Calculated properties

* am-InGaZnO4, Ga atom (bonded to 4 O; 3.72 Å from the defect) at an O vacancy (charge 0; the missing O was bonded to 2 In and 1 Ga; nearest metals In at 1.4 Å, Ga at 1.7 Å, In at 2.2 Å, Ga at 3.7 Å and Ga at 3.7 Å): LAK on r²SCAN geometries (remark: such values missed their lab check; a learned potential made the glass) quadrupole coupling C_Q of ⁷¹Ga 9.3 MHz